formula & case & functional & remark & result \\
\hline
ALD surface step H₂* + F* → HF* + H* on Ru(0001) with 11.8 nm⁻² of preadsorbed F & 1.02 nm² surface supercell & rev-vdW-DF2 & this method missed its lab check on clean surfaces' barriers; an adsorbed state may be short-lived & reverse activation barrier from the separately adsorbed products 1.84 eV \\
NH₃(ads) → NH₂(ads) + H(ads) on Ir(211) at a NH precoverage of 9.1 nm⁻² & 1.09 nm² surface supercell & rev-vdW-DF2 & this method missed its lab check on clean surfaces' barriers; the layer rearranges into a higher form than its reference, and a lower one may exist & reverse activation barrier from the separately adsorbed products 0.96 eV \\
the reaction HCl* → Cl* + H* on Ru/Si-terminated CsCl-type RuSi(110) precovered with 3.1 Cl per nm² & 0.97 nm² cell & RPBE//rev-vdW-DF2 & - & reverse activation barrier from the separately adsorbed products 0.94 eV; energy of the transition state less that on the clean surface, both relative to the gas 0.02 eV \\
the reaction MoOCl4* → MoOCl3* + Cl* on Mo(110) precovered with 10.7 O per nm² & 1.12 nm² cell & r²SCAN+rVV10//rev-vdW-DF2 & the same calculation in rev-vdW-DF2 missed its lab check on clean surfaces' barriers; the layer rearranges into a higher form than its reference, and a lower one may exist; an adsorbed state may be short-lived; it may split as it lands; a ligand has nearly left the adsorbed molecule; the layer has a lower arrangement that the search missed; the barrier may be far too high, as the path may not begin at the reactant's lowest pose; a lower path, on which other bonds change too, may exist & reverse activation barrier from the separately adsorbed products 2.23 eV \\